Zr3SnSe6Te2 (space group P1)
functional: rev-vdW-DF2
average distance from Sn to its 6 nearest neighbors: 2.829 angstrom

Hf4ZrSnN8 (space group Amm2)
functional: HSE
average distance from Sn to its 6 nearest neighbors: 2.285 angstrom

Ba2Ga2SnGeSb6 (space group Pm)
functional: r²SCAN
average distance from Sn to its 6 nearest neighbors: 3.195 angstrom
average distance from Ge to its 6 nearest neighbors: 3.107 angstrom

BaGaSnSb3 (space group P21/m)
functional: r²SCAN
average distance from Sn to its 6 nearest neighbors: 3.198 angstrom

SnMoPtSe6 (space group Cm)
functional: r²SCAN+rVV10
average distance from Sn to its 6 nearest neighbors: 2.754 angstrom
average distance from Mo to its 6 nearest neighbors: 2.564 angstrom

Ba₄Ca₂SnGeTe₈ (space group C2/m)
functional: HSE
average distance from Sn to its 6 nearest neighbors: 3.235 angstrom
average distance from Ge to its 6 nearest neighbors: 3.154 angstrom

Sn₃GeS₆SeTe (space group Cm)
functional: GGA-PBEsol
average distance from Sn to its 6 nearest neighbors: 2.625 angstrom
average distance from Ge to its 6 nearest neighbors: 2.523 angstrom

SnPb₃Se₂Te₂ (space group Fmm2)
functional: r²SCAN
average distance from Sn to its 6 nearest neighbors: 3.198 angstrom

Mg₂Zn₂SnSiO₈ (space group C2/m)
functional: r²SCAN
average distance from Sn to its 6 nearest neighbors: 2.063 angstrom
average distance from Si to its 6 nearest neighbors: 1.847 angstrom